r2SCAN+rVV10 gives MgCo2O4 (No. 59) (under biaxial strain of -3.6% in the (100) plane) (remark: doubtful) a hole mass (harmonic mean over directions) of 3.111 m_e. rigid-ion Morse (force field) predicts that BaSrTi2O6 (No. 123) (under uniaxial strain of +1.5% in the [001] direction, other dimensions fixed) (remark: without LO-TO splitting) has a highest zone-center phonon of 690 cm⁻¹. r2SCAN gives AgGaO2 (No. 123) (remark: doubtful) a density of states within about 0.2 eV of the Fermi level of 0.115 states/eV per atom. PBE gives In5N4As (Imm2) (remark: without LO-TO splitting) a highest zone-center phonon of 515 cm⁻¹. PBE gives beta-PbF2 a Poisson's ratio (Hill average) of 0.349, a longitudinal speed of sound in a polycrystal of 3.603 km/s, a transverse speed of sound in a polycrystal of 1.736 km/s and an elastic Debye temperature of 221.9 K. In experiments on it, the Poisson's ratio is 0.333 (fluorite, single crystal, 300 K, Hill average of single-crystal constants, ultrasonic pulse), the longitudinal speed of sound is 3.431 km/s (fluorite, 300 K, Hill average of single-crystal elastic constants, ultrasonic pulse), the transverse speed of sound is 1.7 km/s (fluorite, 298 K, Hill average of single-crystal elastic constants, resonance) and the Debye temperature is 219 K (cubic). SevenNet-0 (machine-learned potential) gives Ag2ZnSnTe4 (Ama2) a bulk modulus of 34 GPa. PBE+D3(BJ) predicts that Bi2Sb2S3Se3 (No. 160) ([1-100] axis strained uniaxially by +1%) has a volume of 26.0 Å³ per atom. PBE gives W2In2GaC (No. 38) (remark: doubtful: it includes the strain energy of another functional's geometry) a formation energy of 0.43 eV per atom.